Task: estimate the LDA result for a Pt4 Rh1(110) slab [#87] (4.4 Å thick film).
Answer: computed band gap 0.00 eV